Calculations on a slab model of the monoclinic ZrO2 (-101) surface (P21/c, free-standing, 10 cation layers) (bare) with PBEsol on r²SCAN+rVV10 geometries (remark: not checked against measurements) yield a surface energy σ (mean of both faces) of 1.34 J/m2, a total energy relative to the bulk m-phase (P21/c) of 295.9 meV per cation and an absolute vacuum-level difference between the two surfaces of 0.00 eV.
With r²SCAN on r²SCAN+rVV10 geometries, we obtain for an unsupported (111) nanosheet comprising 5 cationic layers of orthorhombic Pca21-Hf0.5Zr0.5O2 (polar axis c, Hf and Zr in alternate planes, with 2 H2O taken up on each face and 1 × (H⁺ taken off on the positive face and H⁺ added on the negative face) per 45 Å² cell) (remark: not checked against measurements) a surface energy σ (mean of both faces, relative to the crystal and free H2O at 0 K) of 0.34 J/m2, a total energy referenced to the bulk monoclinic (P21/c) crystal and isolated H2O molecules at T = 0 K of 150.2 meV per cation, a polymorph energy of the bulk from which the slab was cut, measured from the monoclinic (P21/c) bulk of 54.6 meV per cation and a H2O uptake energy per cell with respect to the clean slab (negative values favor uptake) of -6.098 eV.
With r²SCAN+rVV10, we obtain for a free-standing (010) film of 6 cation layers cut from polar orthorhombic (Pca21) HfO2 (polar axis c, with 1 × (O added as a peroxide) on each face per 26 Å² cell) (remark: not checked against measurements) a surface energy σ (mean of both faces, relative to the crystal and free O2 at 0 K) of 2.34 J/m2, a total energy referenced to the bulk monoclinic (P21/c) crystal and isolated O2 molecules at T = 0 K of 686.3 meV per cation, a polymorph energy of the bulk from which the slab was cut, measured from the monoclinic (P21/c) bulk of 44.8 meV per cation, an energy to add oxygen from O2 to the adsorbate-free film as peroxide, per added atom (negative if downhill) of 0.021 eV, an absolute vacuum-level difference between the two surfaces of 0.00 eV and a shift in bulk-based ionization potential from the bare-slab value (averaged over both surfaces) of -0.03 eV.